Calculated properties

α-cristobalite SiO2(101) with 4.9 single silanols per nm², N atom (in C6H15HfN2; bonded to 2 C and Hf; accepting an H bond from O) of the adsorbed product of the step O-Hf(NEtMe)3* → O-Hf(NEtMe)(NMeCHMe)* + HNEtMe (earlier: Hf(NEtMe)4 binds at O-H and loses NEtMe as HNEtMe), coverage 0.61 per nm² | r2SCAN on r2SCAN+rVV10 geometries (remark: the product may have lower forms) | ground-state partial charge on N from Bader analysis -1.29 e | Q_Bader of N (final state, incl. core-hole charge) -1.20 e | Bader electrons gained by the adsorbate upon core-hole creation (overestimates the charge transfer) 0.18
wurtzite GaN, N–P defect pair (N_i–P_N), charge +1, atom: N with 1 P at 1.74 Å and 3 Ga at 1.97 to 2.05 Å, 1.7 Å from the defect | DFT (r2SCAN) | ground-state q_Bader(N) -1.77 e | defect-induced change in the Bader charge on nitrogen -0.16 e